Relaxed structures from a DFT study of Be at the coincidence interface of Cu(111) with bcc Ta(110)

They can include metastable forms and reference structures, such as a clean host or a free molecule. Learned potentials proposed many of the starting structures, and made any amorphous part.

A periodic cell (BeCu97Ta40), relaxed in r2SCAN with the first 24 atoms held:
138
Lattice="7.5846 4.379 0 -2.5282 8.7579 0 0.9129 1.7468 23.9855" pbc="T T T"
Ta 0.338 3.872 20.048
Ta 3.619 4.77 20.002
Ta 6.896 5.652 20.015
Ta 4.634 7.392 20.05
Ta -0.975 8.268 20.037
Ta 0.043 10.903 19.997
Ta 3.338 11.817 20.033
Ta 1.357 6.507 20.109
Ta 2.33 9.189 20.098
Ta 5.619 10.016 20.083
Cu 1.108 2.26 22.237
Cu 2.27 4.449 22.222
Cu 5.094 4.63 22.236
Cu 1.385 11.192 22.22
Cu 3.554 6.615 22.31
Cu 6.22 6.824 22.319
Cu 0.084 9.008 22.298
Cu 5.026 13.202 22.303
Cu 4.904 8.844 22.408
Cu 3.815 10.988 22.425
Cu 6.289 11.154 22.401
Cu 7.389 9.021 22.455
Cu 1.112 6.769 22.619
Cu 2.482 8.844 22.604
Cu 2.815 2.098 0.341
Cu 0.258 2.053 0.418
Cu 6.596 4.247 0.398
Cu 4.071 4.257 0.406
Cu -0.964 8.68 0.378
Cu 2.813 10.823 0.419
Cu 1.53 4.22 0.506
Cu 5.319 6.429 0.511
Cu 4.084 8.611 0.519
Cu 1.541 8.657 0.508
Cu 5.358 10.849 0.458
Cu -1.022 4.25 0.597
Cu 2.813 6.394 0.56
Cu 0.253 6.47 0.602
Cu 1.568 1.36 2.475
Cu 2.829 3.533 2.505
Cu 5.355 3.538 2.492
Cu 6.619 5.719 2.517
Cu 1.549 10.117 2.513
Cu 4.066 10.105 2.533
Cu 5.351 12.307 2.498
Cu 0.282 3.519 2.564
Cu -1.014 5.724 2.606
Cu 1.53 5.708 2.59
Cu 4.078 5.706 2.567
Cu 0.266 7.931 2.574
Cu 2.792 7.903 2.575
Cu 5.314 7.895 2.603
Cu 0.307 0.628 4.571
Cu 1.562 2.811 4.582
Cu 4.091 2.812 4.571
Cu 0.261 4.994 4.634
Cu 2.808 4.996 4.604
Cu 5.36 5.002 4.583
Cu -0.998 7.189 4.641
Cu 1.527 7.179 4.644
Cu 4.058 7.176 4.649
Cu 6.603 7.186 4.615
Cu 0.288 9.384 4.604
Cu 2.804 9.366 4.615
Cu 4.085 11.571 4.585
Cu 5.307 9.371 4.653
Cu 0.283 2.087 6.65
Cu 1.538 4.283 6.646
Cu 4.084 4.281 6.612
Cu 6.632 4.295 6.641
Cu 2.822 10.817 6.642
Cu 2.818 2.084 6.651
Cu 0.266 6.458 6.722
Cu 2.792 6.457 6.705
Cu 5.363 6.463 6.682
Cu -0.975 8.646 6.688
Cu 1.544 8.633 6.704
Cu 4.055 8.627 6.744
Cu 6.583 8.664 6.691
Cu 5.316 10.832 6.725
Cu 2.803 3.593 8.649
Be 6.642 5.738 8.591
Cu 2.838 12.288 8.596
Cu 1.48 1.373 8.709
Cu 0.289 3.545 8.685
Cu 4.108 5.768 8.682
Cu 1.542 10.094 8.709
Cu -0.978 5.749 8.808
Cu 1.551 5.731 8.799
Cu 0.276 7.93 8.794
Cu 5.381 7.909 8.783
Cu 4.057 10.067 8.838
Cu 5.293 12.307 8.762
Cu 2.809 7.89 8.869
Cu 5.462 4.994 10.496
Cu 4.063 2.911 10.592
Cu 6.753 7.078 10.69
Cu 1.643 2.894 10.781
Cu 0.199 9.507 10.773
Cu 5.308 13.714 10.796
Cu 0.33 4.907 10.862
Cu 3.01 5.13 10.866
Cu -1.003 7.291 10.886
Cu 5.449 9.476 10.944
Cu 3.926 11.491 10.909
Cu 1.462 7.101 10.954
Cu 4.292 7.292 10.965
Cu 2.636 9.303 10.972
Ta 5.237 5.21 13.042
Ta 0.966 1.703 13.103
Ta 1.947 4.327 13.128
Ta 6.251 7.854 13.121
Ta 1.732 11.288 13.089
Ta -0.313 6.076 13.17
Ta 2.963 6.943 13.182
Ta 0.723 8.665 13.155
Ta 4.01 9.571 13.186
Ta 5.028 12.211 13.154
Ta 0.323 3.89 15.423
Ta 3.617 4.752 15.393
Ta 6.89 5.645 15.383
Ta 4.621 7.383 15.447
Ta -0.942 8.264 15.441
Ta 0.074 10.885 15.393
Ta 3.357 11.773 15.417
Ta 1.339 6.511 15.47
Ta 2.355 9.141 15.467
Ta 5.629 10.016 15.468
Ta 0.956 1.703 17.713
Ta 1.968 4.335 17.728
Ta 5.247 5.207 17.71
Ta 1.704 11.336 17.718
Ta 4.999 12.216 17.747
Ta -0.308 6.072 17.795
Ta 2.973 6.966 17.778
Ta 6.261 7.828 17.753
Ta 0.701 8.704 17.772
Ta 3.984 9.594 17.791

A periodic cell (BeCu97Ta40), relaxed in r2SCAN with the first 24 atoms held:
138
Lattice="7.5846 4.379 0 -2.5282 8.7579 0 0.9129 1.7468 23.9855" pbc="T T T"
Ta 0.338 3.872 20.048
Ta 3.619 4.77 20.002
Ta 6.896 5.652 20.015
Ta 4.634 7.392 20.05
Ta -0.975 8.268 20.037
Ta 0.043 10.903 19.997
Ta 3.338 11.817 20.033
Ta 1.357 6.507 20.109
Ta 2.33 9.189 20.098
Ta 5.619 10.016 20.083
Cu 1.108 2.26 22.237
Cu 2.27 4.449 22.222
Cu 5.094 4.63 22.236
Cu 1.385 11.192 22.22
Cu 3.554 6.615 22.31
Cu 6.22 6.824 22.319
Cu 0.084 9.008 22.298
Cu 5.026 13.202 22.303
Cu 4.904 8.844 22.408
Cu 3.815 10.988 22.425
Cu 6.289 11.154 22.401
Cu 7.389 9.021 22.455
Cu 1.112 6.769 22.619
Cu 2.482 8.844 22.604
Cu 2.819 2.103 0.338
Cu 0.261 2.058 0.416
Cu 4.074 4.262 0.405
Cu 6.6 4.251 0.396
Cu -0.96 8.685 0.376
Cu 2.817 10.827 0.419
Cu 1.534 4.226 0.505
Cu 5.322 6.433 0.509
Cu 4.087 8.616 0.516
Cu 1.544 8.662 0.508
Cu 5.362 10.854 0.456
Cu -1.018 4.254 0.596
Cu 2.816 6.399 0.559
Cu 0.257 6.474 0.602
Cu 1.575 1.369 2.47
Cu 2.837 3.543 2.504
Cu 5.361 3.546 2.488
Cu 6.626 5.727 2.513
Cu 1.554 10.127 2.514
Cu 4.073 10.112 2.53
Cu 5.359 12.315 2.494
Cu 0.289 3.528 2.561
Cu -1.007 5.731 2.606
Cu 1.537 5.716 2.591
Cu 4.084 5.715 2.563
Cu 0.271 7.941 2.573
Cu 2.796 7.912 2.572
Cu 5.319 7.904 2.598
Cu 0.319 0.638 4.561
Cu 1.58 2.825 4.575
Cu 4.104 2.826 4.573
Cu 0.272 5.005 4.634
Cu 2.82 5.01 4.606
Cu 5.368 5.013 4.575
Cu -0.989 7.199 4.641
Cu 1.533 7.192 4.642
Cu 4.06 7.192 4.64
Cu 6.613 7.198 4.605
Cu 0.296 9.396 4.604
Cu 2.81 9.379 4.613
Cu 4.095 11.575 4.576
Cu 5.317 9.379 4.653
Cu 0.32 2.113 6.615
Cu 1.555 4.304 6.644
Cu 4.102 4.303 6.623
Cu 6.643 4.283 6.609
Cu 5.352 6.49 6.648
Cu 2.836 10.832 6.647
Cu 2.844 2.102 6.651
Cu 0.276 6.474 6.721
Cu 2.801 6.481 6.706
Cu 4.061 8.649 6.746
Cu -0.969 8.662 6.688
Cu 1.553 8.652 6.705
Cu 6.598 8.671 6.694
Cu 5.332 10.837 6.726
Cu 2.815 3.62 8.649
Cu 6.657 5.755 8.614
Cu 2.849 12.297 8.615
Cu 1.551 1.392 8.706
Cu 0.318 3.584 8.695
Cu 4.1 5.803 8.701
Cu 1.58 10.113 8.73
Cu -0.956 5.765 8.813
Cu 1.567 5.766 8.794
Cu 0.288 7.951 8.789
Cu 5.383 7.957 8.784
Cu 5.326 12.288 8.77
Cu 2.817 7.937 8.889
Cu 4.073 10.081 8.861
Cu 4.033 2.931 10.6
Cu 5.423 4.99 10.567
Cu 6.729 7.115 10.726
Cu 1.621 2.894 10.779
Cu 0.257 9.529 10.782
Cu 5.305 13.722 10.8
Cu 0.364 4.951 10.862
Cu 2.986 5.168 10.873
Cu 1.505 7.197 10.938
Cu -0.976 7.319 10.896
Be 2.605 9.333 10.924
Cu 3.875 11.446 10.931
Cu 4.242 7.382 10.964
Cu 5.474 9.513 10.966
Ta 0.953 1.697 13.105
Ta 1.952 4.313 13.135
Ta 5.239 5.209 13.075
Ta 6.239 7.857 13.137
Ta 1.74 11.268 13.078
Ta 5.031 12.198 13.149
Ta -0.306 6.069 13.173
Ta 2.956 6.936 13.182
Ta 0.718 8.659 13.155
Ta 3.988 9.562 13.174
Ta 0.321 3.887 15.426
Ta 3.615 4.745 15.401
Ta 6.891 5.641 15.391
Ta -0.947 8.255 15.442
Ta 0.072 10.876 15.392
Ta 3.357 11.767 15.415
Ta 1.338 6.507 15.472
Ta 4.615 7.377 15.454
Ta 2.352 9.136 15.47
Ta 5.621 10.01 15.465
Ta 0.954 1.7 17.716
Ta 1.967 4.331 17.73
Ta 5.246 5.205 17.713
Ta 1.703 11.332 17.72
Ta 4.999 12.212 17.748
Ta -0.309 6.071 17.796
Ta 2.969 6.965 17.78
Ta 6.259 7.828 17.757
Ta 0.698 8.703 17.771
Ta 3.982 9.592 17.792

A periodic cell (BeCu98Ta40), relaxed in r2SCAN with the first 24 atoms held:
139
Lattice="7.5846 4.379 0 -2.5282 8.7579 0 0.9129 1.7468 23.9855" pbc="T T T"
Ta 0.338 3.872 20.048
Ta 3.619 4.77 20.002
Ta 6.896 5.652 20.015
Ta 4.634 7.392 20.05
Ta -0.975 8.268 20.037
Ta 0.043 10.903 19.997
Ta 3.338 11.817 20.033
Ta 1.357 6.507 20.109
Ta 2.33 9.189 20.098
Ta 5.619 10.016 20.083
Cu 1.108 2.26 22.237
Cu 2.27 4.449 22.222
Cu 5.094 4.63 22.236
Cu 1.385 11.192 22.22
Cu 3.554 6.615 22.31
Cu 6.22 6.824 22.319
Cu 0.084 9.008 22.298
Cu 5.026 13.202 22.303
Cu 4.904 8.844 22.408
Cu 3.815 10.988 22.425
Cu 6.289 11.154 22.401
Cu 7.389 9.021 22.455
Cu 1.112 6.769 22.619
Cu 2.482 8.844 22.604
Cu 2.793 2.081 0.333
Cu 0.238 2.034 0.408
Cu 4.048 4.239 0.397
Cu 6.573 4.227 0.384
Cu -0.985 8.664 0.372
Cu 2.79 10.805 0.408
Cu 5.335 10.831 0.449
Cu 1.509 4.201 0.496
Cu 2.791 6.374 0.549
Cu 5.297 6.41 0.497
Cu 1.518 8.643 0.499
Cu 4.062 8.591 0.507
Cu -1.042 4.233 0.581
Cu 0.232 6.456 0.592
Cu 1.529 1.329 2.464
Cu 0.243 3.486 2.543
Cu 2.788 3.501 2.493
Cu 5.312 3.503 2.47
Cu 4.036 5.672 2.546
Cu 6.579 5.68 2.491
Cu 1.507 10.086 2.501
Cu 4.022 10.067 2.51
Cu 5.311 12.273 2.474
Cu -1.054 5.691 2.581
Cu 1.491 5.678 2.576
Cu 0.227 7.902 2.559
Cu 2.749 7.872 2.556
Cu 5.275 7.857 2.575
Cu 0.252 0.575 4.536
Cu 5.296 4.948 4.547
Cu 4.025 11.513 4.54
Cu 1.509 2.769 4.561
Cu 4.034 2.765 4.552
Cu 0.204 4.95 4.605
Cu 2.75 4.952 4.588
Cu -1.055 7.142 4.606
Cu 1.468 7.139 4.629
Cu 3.992 7.131 4.613
Cu 6.547 7.126 4.572
Cu 0.233 9.339 4.589
Cu 2.739 9.317 4.6
Cu 5.247 9.313 4.609
Cu 0.235 2.024 6.594
Cu 2.756 2.027 6.628
Cu 1.455 4.235 6.626
Cu 4.01 4.217 6.595
Cu 6.549 4.203 6.565
Cu 5.259 6.396 6.61
Cu 6.509 8.566 6.623
Cu 2.752 10.757 6.619
Cu 5.243 10.754 6.648
Cu 0.188 6.412 6.689
Cu 2.707 6.403 6.688
Cu -1.048 8.592 6.655
Cu 1.459 8.574 6.715
Cu 3.968 8.569 6.714
Cu 2.697 3.538 8.611
Cu 6.551 5.646 8.585
Cu 2.746 12.207 8.593
Cu 1.464 1.313 8.691
Cu 0.197 3.471 8.664
Cu -1.078 5.587 8.659
Cu 3.984 5.682 8.658
Cu 5.262 7.811 8.713
Cu 1.5 10.051 8.702
Cu 5.21 12.208 8.65
Cu 1.415 5.691 8.788
Cu 0.141 7.875 8.846
Cu 3.989 10.003 8.818
Cu 2.693 7.825 8.873
Cu 3.91 2.967 10.591
Cu 5.305 4.893 10.556
Cu 6.18 11.2 10.635
Cu 1.485 2.886 10.738
Cu 6.627 6.957 10.715
Cu 5.231 13.588 10.734
Cu 2.77 5.121 10.803
Cu 0.268 9.656 10.764
Cu 0.15 4.839 10.859
Cu 4.142 7.078 10.872
Cu 5.229 9.134 10.869
Cu 3.757 11.401 10.936
Cu 1.197 7.122 11.029
Cu 2.626 9.192 11.004
Be -0.741 8.268 11.835
Ta 0.993 1.686 13.066
Ta 1.915 4.327 13.117
Ta 5.255 5.273 13.069
Ta 6.305 7.882 13.112
Ta 1.811 11.39 13.084
Ta -0.303 6.134 13.16
Ta 2.976 6.936 13.174
Ta 4.033 9.575 13.202
Ta 4.937 12.209 13.203
Ta 0.923 8.786 13.338
Ta 0.339 3.904 15.415
Ta 3.62 4.779 15.399
Ta 6.917 5.671 15.403
Ta 4.647 7.396 15.449
Ta 0.089 10.919 15.394
Ta 1.351 6.521 15.48
Ta -0.927 8.289 15.48
Ta 2.415 9.168 15.54
Ta 5.658 10.032 15.47
Ta 3.367 11.806 15.457
Ta 0.966 1.71 17.724
Ta 1.969 4.343 17.72
Ta 5.254 5.222 17.722
Ta 1.711 11.355 17.731
Ta -0.3 6.085 17.803
Ta 2.983 6.967 17.789
Ta 6.276 7.835 17.75
Ta 0.711 8.715 17.795
Ta 4.002 9.601 17.801
Ta 5.007 12.23 17.761

A slab (BeCu97Ta40), relaxed in r2SCAN with the first 24 atoms held:
138
Lattice="7.5846 4.379 0 -2.5282 8.7579 0 0 0 34.55" pbc="T T F"
Ta 2.571 2.145 13.294
Ta 0.338 3.872 13.345
Ta 3.619 4.77 13.299
Ta 6.896 5.652 13.312
Ta 4.634 7.392 13.348
Ta -0.975 8.268 13.334
Ta 3.338 11.817 13.331
Ta 1.357 6.507 13.406
Ta 2.33 9.189 13.396
Ta 5.619 10.016 13.38
Cu 1.108 2.26 15.534
Cu 3.913 2.434 15.518
Cu 2.27 4.449 15.52
Cu 5.094 4.63 15.534
Cu 7.554 4.444 15.601
Cu 3.554 6.615 15.607
Cu 6.22 6.824 15.617
Cu 0.084 9.008 15.596
Cu -1.296 6.775 15.698
Cu 4.904 8.844 15.705
Cu 3.815 10.988 15.722
Cu -0.196 4.642 15.753
Cu 1.112 6.769 15.916
Cu 2.482 8.844 15.901
Ta 0.951 1.711 6.494
Ta 4.236 2.575 6.498
Ta 1.959 4.341 6.499
Ta 5.245 5.206 6.495
Ta -0.32 6.085 6.51
Ta 2.972 6.965 6.509
Ta 6.254 7.837 6.503
Ta 0.695 8.708 6.508
Ta 3.988 9.589 6.511
Ta 5 12.216 6.502
Ta 2.593 2.144 8.711
Ta 0.313 3.9 8.725
Ta 3.602 4.774 8.712
Ta 6.89 5.649 8.711
Ta 1.326 6.525 8.744
Ta 4.612 7.402 8.734
Ta -0.944 8.272 8.731
Ta 2.342 9.149 8.742
Ta 5.627 10.026 8.744
Ta 3.355 11.775 8.721
Ta 0.956 1.706 11.03
Ta 4.231 2.578 11.037
Ta 1.962 4.342 11.039
Ta 5.241 5.212 11.033
Ta -0.312 6.076 11.094
Ta 2.966 6.973 11.076
Ta 6.252 7.835 11.064
Ta 0.702 8.704 11.075
Ta 3.981 9.597 11.086
Ta 5.002 12.217 11.054
Cu 3.727 3.844 17.624
Cu -0.076 1.615 17.683
Cu 2.478 1.67 17.659
Cu 1.17 3.799 17.704
Cu 6.256 3.814 17.702
Cu 4.982 6.001 17.692
Cu -1.309 8.219 17.734
Cu 2.443 5.965 17.791
Cu 3.729 8.14 17.841
Cu 6.231 8.172 17.794
Cu 2.459 10.407 17.787
Cu 5.001 10.358 17.796
Cu -0.106 5.994 17.875
Cu 1.172 8.217 17.881
Cu 1.208 0.914 19.776
Cu -0.061 3.078 19.809
Cu 2.474 3.101 19.761
Cu 4.988 3.109 19.793
Cu 3.735 5.273 19.799
Cu 6.262 5.281 19.782
Cu 3.71 9.649 19.849
Cu 1.185 9.679 19.844
Cu 4.984 11.851 19.803
Cu -1.354 5.255 19.877
Cu 1.19 5.258 19.851
Cu 2.448 7.448 19.875
Cu 4.989 7.444 19.853
Cu -0.092 7.467 19.874
Cu 1.207 2.369 21.858
Cu 3.727 2.379 21.873
Cu -0.079 4.541 21.91
Cu 2.465 4.551 21.875
Cu 4.995 4.565 21.872
Cu 7.522 4.559 21.858
Cu -1.351 6.739 21.904
Cu 1.18 6.733 21.914
Cu 3.721 6.734 21.908
Cu 6.256 6.74 21.89
Cu -0.075 8.94 21.893
Cu 2.451 8.929 21.912
Cu 4.971 8.92 21.918
Cu 3.717 11.128 21.877
Cu -0.059 1.63 23.93
Cu 2.465 1.638 23.942
Cu 1.194 3.817 23.945
Cu 3.73 3.827 23.943
Cu 6.252 3.828 23.936
Cu -1.335 8.202 23.949
Cu -0.083 6.001 23.964
Cu 2.451 6.001 23.953
Cu 4.989 6.027 23.974
Cu 1.19 8.195 23.962
Cu 3.731 8.183 23.991
Cu 6.227 8.184 23.986
Cu 2.458 10.389 23.95
Cu 4.976 10.392 23.954
Cu 1.192 0.905 25.999
Cu -0.097 3.092 25.995
Cu 2.46 3.098 26
Cu 4.989 3.091 25.999
Cu -1.357 5.251 26.008
Cu 1.19 5.278 26.007
Cu 3.74 5.306 26
Cu 6.238 5.305 25.991
Cu -0.074 7.463 26.011
Cu 2.479 7.466 26.008
Be 4.982 7.466 26.005
Cu 3.728 9.631 26.005
Cu 1.193 9.658 26.008
Cu 4.98 11.849 26.002
Cu 1.187 2.367 28.032
Cu 3.718 2.364 28.043
Cu 4.986 4.55 28.037
Cu -0.072 4.553 28.044
Cu 2.461 4.557 28.037
Cu 7.507 4.555 28.032
Cu -1.341 6.736 28.04
Cu 1.194 6.742 28.045
Cu 3.742 6.754 28.003
Cu 6.224 6.756 27.992
Cu -0.077 8.931 28.047
Cu 4.98 8.904 28.006
Cu 3.719 11.114 28.038
Cu 2.451 8.931 28.05

A slab (BeCu97Ta40), relaxed in r2SCAN with the first 24 atoms held:
138
Lattice="7.5846 4.379 0 -2.5282 8.7579 0 0 0 34.55" pbc="T T F"
Ta 2.571 2.145 13.294
Ta 0.338 3.872 13.345
Ta 3.619 4.77 13.299
Ta 6.896 5.652 13.312
Ta 4.634 7.392 13.348
Ta -0.975 8.268 13.334
Ta 3.338 11.817 13.331
Ta 1.357 6.507 13.406
Ta 2.33 9.189 13.396
Ta 5.619 10.016 13.38
Cu 1.108 2.26 15.534
Cu 3.913 2.434 15.518
Cu 2.27 4.449 15.52
Cu 5.094 4.63 15.534
Cu 7.554 4.444 15.601
Cu 3.554 6.615 15.607
Cu 6.22 6.824 15.617
Cu 0.084 9.008 15.596
Cu -1.296 6.775 15.698
Cu 4.904 8.844 15.705
Cu 3.815 10.988 15.722
Cu -0.196 4.642 15.753
Cu 1.112 6.769 15.916
Cu 2.482 8.844 15.901
Ta 0.951 1.711 6.494
Ta 4.236 2.575 6.498
Ta 1.959 4.341 6.499
Ta 5.245 5.206 6.495
Ta -0.32 6.085 6.51
Ta 2.972 6.965 6.509
Ta 6.254 7.837 6.503
Ta 0.695 8.708 6.508
Ta 3.988 9.589 6.511
Ta 5 12.217 6.502
Ta 2.593 2.144 8.711
Ta 0.313 3.9 8.725
Ta 3.602 4.774 8.712
Ta 6.891 5.649 8.712
Ta 1.326 6.525 8.744
Ta 4.612 7.402 8.734
Ta -0.944 8.272 8.732
Ta 2.342 9.149 8.742
Ta 5.627 10.026 8.745
Ta 3.355 11.775 8.721
Ta 0.956 1.706 11.03
Ta 4.232 2.579 11.037
Ta 1.962 4.342 11.04
Ta 5.241 5.212 11.033
Ta -0.312 6.076 11.094
Ta 2.966 6.973 11.077
Ta 6.252 7.835 11.064
Ta 0.701 8.704 11.075
Ta 3.982 9.597 11.086
Ta 5.002 12.217 11.054
Cu 3.727 3.844 17.624
Cu -0.075 1.615 17.683
Cu 2.478 1.669 17.66
Cu 1.17 3.799 17.705
Cu 6.257 3.813 17.702
Cu 4.983 6.001 17.691
Cu -1.309 8.218 17.736
Cu 2.443 5.965 17.79
Cu 3.729 8.139 17.841
Cu 6.232 8.173 17.793
Cu 2.458 10.406 17.786
Cu 5.001 10.358 17.797
Cu -0.106 5.995 17.876
Cu 1.172 8.216 17.881
Cu 1.208 0.914 19.778
Cu -0.059 3.08 19.809
Cu 2.475 3.102 19.762
Cu 4.989 3.107 19.793
Cu 3.736 5.272 19.797
Cu 6.264 5.281 19.78
Cu 3.71 9.649 19.847
Cu 1.184 9.679 19.844
Cu 4.985 11.851 19.806
Cu -1.352 5.257 19.878
Cu 1.192 5.259 19.852
Cu 2.447 7.448 19.874
Cu 4.99 7.444 19.852
Cu -0.091 7.467 19.878
Cu 1.208 2.37 21.861
Cu 3.726 2.377 21.875
Cu -0.073 4.544 21.908
Cu 2.467 4.552 21.878
Cu 4.997 4.56 21.866
Cu 7.523 4.56 21.862
Cu -1.35 6.739 21.911
Cu 1.181 6.734 21.919
Cu 3.72 6.733 21.903
Cu 6.26 6.739 21.886
Cu -0.076 8.939 21.897
Cu 2.447 8.929 21.907
Cu 4.973 8.921 21.914
Cu 3.719 11.124 21.881
Cu -0.059 1.634 23.941
Cu 2.464 1.636 23.948
Cu 3.729 3.824 23.941
Cu 6.257 3.824 23.935
Cu 4.991 6.009 23.948
Cu 1.2 3.82 23.951
Cu -0.08 6.006 23.973
Cu 2.455 6.005 23.963
Cu -1.336 8.202 23.956
Cu 1.187 8.197 23.97
Cu 3.713 8.193 23.968
Cu 6.248 8.195 23.964
Cu 2.457 10.39 23.954
Cu 4.977 10.384 23.965
Cu 1.193 0.903 26.011
Cu -0.071 3.087 26.013
Cu 2.458 3.09 26.005
Cu 4.989 3.105 26.006
Cu -1.339 5.278 26.028
Cu 1.194 5.277 26.022
Cu 3.734 5.274 26.013
Cu 6.243 5.276 26.004
Cu -0.074 7.47 26.028
Cu 2.454 7.464 26.027
Cu 4.982 7.473 26.015
Cu 1.194 9.662 26.019
Cu 3.714 9.661 26.023
Cu 4.987 11.847 26.008
Be 4.986 4.554 27.883
Cu 1.194 2.362 28.05
Cu 3.742 2.4 28.045
Cu 2.499 4.549 28.048
Cu 7.471 4.553 28.045
Cu 6.226 6.707 28.045
Cu 3.699 11.16 28.049
Cu -0.07 4.542 28.058
Cu -1.342 6.745 28.062
Cu 1.196 6.737 28.065
Cu 3.742 6.705 28.053
Cu -0.075 8.94 28.057
Cu 2.458 8.931 28.061
Cu 4.979 8.932 28.061

A slab (BeCu98Ta40), relaxed in r2SCAN with the first 24 atoms held:
139
Lattice="7.5846 4.379 0 -2.5282 8.7579 0 0 0 34.55" pbc="T T F"
Ta 2.571 2.145 13.294
Ta 0.338 3.872 13.345
Ta 3.619 4.77 13.299
Ta 6.896 5.652 13.312
Ta 4.634 7.392 13.348
Ta -0.975 8.268 13.334
Ta 3.338 11.817 13.331
Ta 1.357 6.507 13.406
Ta 2.33 9.189 13.396
Ta 5.619 10.016 13.38
Cu 1.108 2.26 15.534
Cu 3.913 2.434 15.518
Cu 2.27 4.449 15.52
Cu 5.094 4.63 15.534
Cu 7.554 4.444 15.601
Cu 3.554 6.615 15.607
Cu 6.22 6.824 15.617
Cu 0.084 9.008 15.596
Cu -1.296 6.775 15.698
Cu 4.904 8.844 15.705
Cu 3.815 10.988 15.722
Cu -0.196 4.642 15.753
Cu 1.112 6.769 15.916
Cu 2.482 8.844 15.901
Be 2.346 9.15 4.9
Ta 4.252 2.53 6.441
Ta 0.93 1.729 6.49
Ta 1.964 4.341 6.481
Ta 5.239 5.207 6.478
Ta -0.339 6.052 6.499
Ta 2.956 7.012 6.45
Ta 6.279 7.818 6.498
Ta 0.6 8.68 6.51
Ta 4.087 9.616 6.515
Ta 5.018 12.25 6.491
Ta 2.597 2.151 8.707
Ta 0.318 3.901 8.728
Ta 3.602 4.774 8.689
Ta 6.886 5.647 8.714
Ta 1.331 6.521 8.735
Ta 4.609 7.394 8.729
Ta 2.342 9.149 8.739
Ta 3.349 11.78 8.712
Ta -0.95 8.27 8.759
Ta 5.633 10.027 8.772
Ta 0.956 1.709 11.03
Ta 4.233 2.573 11.034
Ta 1.969 4.343 11.029
Ta 5.233 5.212 11.023
Ta -0.309 6.075 11.096
Ta 2.965 6.979 11.073
Ta 6.252 7.833 11.065
Ta 0.703 8.705 11.074
Ta 3.98 9.595 11.085
Ta 4.998 12.218 11.056
Cu 3.726 3.844 17.624
Cu -0.077 1.615 17.683
Cu 2.477 1.67 17.659
Cu 1.169 3.799 17.703
Cu 6.256 3.814 17.702
Cu 4.982 6.001 17.69
Cu -1.31 8.219 17.736
Cu 2.443 5.965 17.789
Cu 3.728 8.139 17.84
Cu 6.231 8.173 17.793
Cu 2.458 10.407 17.786
Cu 5.001 10.358 17.796
Cu -0.106 5.995 17.875
Cu 1.171 8.217 17.88
Cu 1.206 0.914 19.778
Cu -0.06 3.079 19.808
Cu 2.473 3.102 19.762
Cu 4.988 3.107 19.794
Cu 3.735 5.272 19.797
Cu 6.262 5.281 19.781
Cu 3.709 9.65 19.847
Cu 1.183 9.68 19.844
Cu 4.984 11.851 19.805
Cu -1.353 5.256 19.877
Cu 1.192 5.259 19.85
Cu 2.447 7.449 19.873
Cu 4.989 7.444 19.851
Cu -0.092 7.467 19.876
Cu 1.206 2.369 21.862
Cu 3.725 2.378 21.875
Cu -0.074 4.544 21.906
Cu 2.466 4.551 21.878
Cu 4.996 4.56 21.868
Cu 7.521 4.559 21.862
Cu -1.351 6.739 21.908
Cu 1.182 6.734 21.917
Cu 3.72 6.733 21.902
Cu 6.258 6.739 21.886
Cu -0.077 8.939 21.895
Cu 2.447 8.93 21.907
Cu 4.972 8.922 21.913
Cu 3.718 11.126 21.881
Cu -0.063 1.63 23.941
Cu 2.461 1.634 23.947
Cu 1.198 3.816 23.95
Cu 3.728 3.822 23.946
Cu 6.254 3.822 23.941
Cu -0.079 6.003 23.969
Cu 2.455 6.003 23.961
Cu 4.989 6.006 23.953
Cu -1.338 8.199 23.955
Cu 1.186 8.196 23.966
Cu 3.713 8.192 23.967
Cu 6.246 8.193 23.963
Cu 2.455 10.39 23.953
Cu 4.977 10.384 23.963
Cu 1.194 0.904 26.008
Cu -0.071 3.091 26.01
Cu 2.459 3.094 26.009
Cu 4.987 3.094 26.008
Cu -1.342 5.278 26.022
Cu 1.189 5.279 26.017
Cu 3.721 5.282 26.014
Cu 6.252 5.282 26.006
Cu -0.077 7.469 26.021
Cu 2.45 7.468 26.021
Cu 4.981 7.469 26.019
Cu 1.19 9.661 26.015
Cu 3.714 9.658 26.018
Cu 4.982 11.85 26.013
Cu 1.192 2.366 28.051
Cu 3.72 2.366 28.053
Cu -0.075 4.553 28.059
Cu 2.455 4.554 28.055
Cu 4.985 4.555 28.051
Cu 7.512 4.555 28.052
Cu -1.34 6.743 28.061
Cu 1.188 6.742 28.063
Cu 3.717 6.743 28.06
Cu 6.247 6.744 28.053
Cu -0.074 8.934 28.058
Cu 2.452 8.933 28.061
Cu 4.98 8.932 28.062
Cu 3.718 11.123 28.056
